Computed values

Formula	Symmetry	Functional	net magnetic moment μ [μ_B/atom]
Na2Co2SeO6	C2/m	r2SCAN meta-GGA	0.00